Compound, Case, Theory, "r_min(Re–P), charge state q = +1 [Å]", off-center displacement of Re (charge state +1) [Å], "r_min(Re–P), charge state q = 0 [Å]", off-center displacement of Re (charge state 0) [Å], "r_min(Re–P), charge state q = -1 [Å]", off-center displacement of Re (charge state -1) [Å]
zincblende gallium monophosphide, Re replacing Ga (Re_{Ga}), HSE06, 2.29, 0.05, 2.29, 0.02, 2.27, 0.11